First-principles data

YSc$_4$AlN$_6$ [Pm], neutral missing Sc atom (site 2 of 4), calculated in a cell of 24 atoms by PBEsol (remark: doubtful: it relaxed to a cell whose proportions differ from the given one's by over 8%) -> total magnetic moment per cell 0.555 μB, highest spin magnetic moment among all atomic sites 0.136 μB
melilite-type Be$_2$Y$_2$SiO$_7$, neutral Be on the Si site, calculated in a cell of 48 atoms by PBEsol -> total magnetic moment per cell 2 μB, highest spin magnetic moment among all atomic sites 0.215 μB
β-Y$_2$Si$_2$O$_7$, Pd substituting for Y, on 1 of 6 sublattice sites by mTASK -> total magnetic moment per cell 1 μB, highest spin magnetic moment among all atomic sites 0.673 μB
SiO2 [I-42d], Sb substituting for Si, 1 in 16 by r2SCAN -> total magnetic moment per cell 1 μB, highest spin magnetic moment among all atomic sites 0.158 μB
bandylite (H$_4$CuBO$_4$Cl), Al substituting for B, on 1 of 4 sublattice sites by r2SCAN -> total magnetic moment per cell 4 μB, highest spin magnetic moment among all atomic sites 0.746 μB
SrNi2As2O8 [R-3], Cl substituting for O (4-fold site), 1 in 32 by PBEsol -> total magnetic moment per cell 15 μB, highest spin magnetic moment among all atomic sites 1.565 μB
MgH$_4$O$_2$I$_2$ [C2/m], Se substituting for I, on 1 of 6 sublattice sites by r2SCAN+D3(BJ) -> total magnetic moment per cell 1 μB, highest spin magnetic moment among all atomic sites 0.656 μB
alpha-Cs$_2$CdI$_4$, neutral missing I atom (4-fold site), calculated in a cell of 28 atoms by PBEsol -> total magnetic moment per cell 1 μB, highest spin magnetic moment among all atomic sites 0.286 μB
baddeleyite (ZrO$_2$), W substituting for Zr, on 1 of 8 sublattice sites by AM05 -> total magnetic moment per cell 1.999 μB
h-BN [P63/mmc], Co substituting for B, 1 in 24 by LDA -> total magnetic moment per cell 4 μB, highest spin magnetic moment among all atomic sites 2.579 μB
Hf$_2$Zr$_2$S$_7$Se [P3m1], P substituting for S (site 1 of 7), on 1 of 28 sublattice sites by rVV10 (remark: doubtful) -> total magnetic moment per cell 0.334 μB, highest spin magnetic moment among all atomic sites 0.085 μB
ScIn$_2$Ga$_3$N$_6$ [P3m1], Pb substituting for Ga (site 2 of 3), dopant: Pb, 16.7% by HSE06 (remark: doubtful) -> total magnetic moment per cell 0.250 μB, highest spin magnetic moment among all atomic sites 0.090 μB
Ti$_3$SiO$_8$ [Cm], neutral Ti interstitial, calculated in a cell of 36 atoms by r2SCAN -> total magnetic moment per cell 2 μB, highest spin magnetic moment among all atomic sites 0.939 μB
Cs$_3$ReO$_4$ [I$\bar{4}$2m], Ba substituting for Cs (site 1 of 2), on 1 of 12 sublattice sites by LDA -> total magnetic moment per cell 0.999 μB, highest spin magnetic moment among all atomic sites 0.308 μB
defect chalcopyrite MnGa$_2$Se$_4$, Ge substituting for Ga (site 2 of 2), dopant: Ge, 25% by PBEsol+U (remark: doubtful: the moment doesn't fit the electron count, so bands are partly filled on this k-mesh) -> total magnetic moment per cell 9.662 μB, highest spin magnetic moment among all atomic sites 4.499 μB
RuLaBa$_2$O$_6$ [No. 148], point defect Na$_{Ba}$, 1 in 6 by PBEsol (remark: not the ground state) -> total magnetic moment per cell 8 μB, highest spin magnetic moment among all atomic sites 1.542 μB
M-YTaO$_4$, Fe substituting for Ta, on 1 of 4 sublattice sites by optB86b-vdW+U -> total magnetic moment per cell 3 μB, highest spin magnetic moment among all atomic sites 2.975 μB
VS$_2$N$_3$Br$_2$ [P$\bar{1}$], neutral missing N atom (site 1 of 3), calculated in a cell of 32 atoms by DD-r2SCANH -> total magnetic moment per cell 1 μB, highest spin magnetic moment among all atomic sites 1.075 μB
CuZn$_2$P$_2$O$_8$ [P$\bar{1}$], Hg substituting for Zn, on 1 of 4 sublattice sites by TASK -> total magnetic moment per cell 1.99 μB, highest spin magnetic moment among all atomic sites 0.682 μB
Cu$_2$ZnSnS$_4$ [I$\bar{4}$2m], Zr substituting for Cu, on 1 of 10 sublattice sites by TM (remark: doubtful: the moment doesn't fit the electron count, so bands are partly filled on this k-mesh) -> total magnetic moment per cell 0.736 μB, highest spin magnetic moment among all atomic sites 0.165 μB
Li$_2$CoGeS$_4$ [Pc], Al substituting for Co, on 1 of 4 sublattice sites by r2SCAN+rVV10 -> total magnetic moment per cell 8 μB, highest spin magnetic moment among all atomic sites 2.361 μB
MgTiTa$_2$O$_8$ [C2], Nb substituting for Ti, on 1 of 4 sublattice sites by r2SCAN+D3(BJ) -> total magnetic moment per cell 1 μB
ZnGa2SnN4 [I-4], neutral Zn-on-Sn antisite, 40-atom cell by r2SCAN (remark: doubtful: the moment doesn't fit the electron count, so bands are partly filled on this k-mesh) -> total magnetic moment per cell 1.185 μB, highest spin magnetic moment among all atomic sites 0.152 μB
2H-WS$_2$, Pb substituting for W, on 1 of 8 sublattice sites by r2SCAN+D3(BJ) (remark: doubtful: the moment doesn't fit the electron count, so bands are partly filled on this k-mesh) -> total magnetic moment per cell 1.023 μB, highest spin magnetic moment among all atomic sites 0.185 μB
CoAl$_{11}$ [P$\bar{3}$m1], neutral B interstitial, calculated in a cell of 48 atoms by r2SCAN (remark: doubtful) -> total magnetic moment per cell 3.803 μB
beta-PbO$_2$ [P4$_2$/mnm], Mg substituting for Pb, dopant: Mg, 12.5% by BEEF-vdW (remark: doubtful: the run may have ended in a false, metastable or unconverged electronic or spin state) -> total magnetic moment per cell 0.111 μB, highest spin magnetic moment among all atomic sites 0.152 μB
breyite (CaSiO3) [P-1], In substituting for Ca (site 3 of 3), 1 in 6 by SOGGA -> total magnetic moment per cell 0.999 μB, highest spin magnetic moment among all atomic sites 0.414 μB
CuBC$_4$N$_4$ [P$\bar{4}$3m], Pt substituting for Cu, on 1 of 4 sublattice sites by PBEsol -> total magnetic moment per cell 1 μB, highest spin magnetic moment among all atomic sites 0.557 μB
wurtzite MgSe [P6$_3$mc], Hf substituting for Mg, on 1 of 24 sublattice sites by r2SCAN -> total magnetic moment per cell 2 μB, highest spin magnetic moment among all atomic sites 1.032 μB
La$_3$CoGaS$_7$ [P6$_3$], neutral Cu interstitial, calculated in a cell of 24 atoms by TASK -> total magnetic moment per cell 5 μB, highest spin magnetic moment among all atomic sites 2.324 μB
SrCr$_4$Se$_8$ [R$\bar{3}$m], Nb substituting for Cr (site 1 of 2), on 1 of 8 sublattice sites by HSE06 -> total magnetic moment per cell 19.69 μB, highest spin magnetic moment among all atomic sites 3.033 μB
ordered In$_{0.625}$Al$_{0.375}$P [Cm], neutral missing In atom (site 3 of 5), calculated in a cell of 32 atoms by AM05 (remark: doubtful: the moment doesn't fit the electron count, so bands are partly filled on this k-mesh) -> total magnetic moment per cell 1.167 μB, highest spin magnetic moment among all atomic sites 0.507 μB